Q: What does r2SCAN give for the (100) CoGeTa surface (space group Pnma) (outermost layer Ta, subsurface Co)?
A: The surface energy is 2.66 J/m2.

Task: estimate the r2SCAN result for a dilute Sc solute in ErMnNi4 (space group F-43m) (remark: it replaces Er; 4f moments left out).
Answer: heat of solution at saturation -0.02 eV, change of volume -3.9 Å³ per solute atom and solute moment -0.1 μB

Task: estimate the r2SCAN+rVV10 result for the (100) surface of Ba3InO (space group Pm-3m) (ending in half a plane of Ba2O over BaIn).
Answer: outer atoms move out from slab middle (O) -0.20 Å

Task: estimate the HSE06 result for interstitial H in Ba7Zr(BO3)6 (space group R-3).
Answer: transition level above valence band (+1/-1) 3.43 eV and transition level below conduction band (+1/-1) 2.31 eV

Task: estimate the r2SCAN+rVV10 with HSE06 band edges result for Li on Mg's site in MgInAlTe4 (space group I-4) (remark: further charges may be stable).
Answer: unpaired electrons (charge 0) 1 and unpaired electrons (charge -1) 0.00

Q: What does r2SCAN give for the (110) surface of mooihoekite (Cu9Fe9S16) (outermost layer Cu2Fe2S4, subsurface Cu2Fe2S4 and Cu3Fe3S4)?
A: The work function is 5.77 eV.

Task: estimate the r2SCAN with HSE06 band edges result for vanadium replacing Ta in Aurivillius-phase Bi2O9SrTa2 (space group Cmc21) (remark: further charges may be stable).
Answer: emission width at 300 K (hole capture at charge -1) 0.65 eV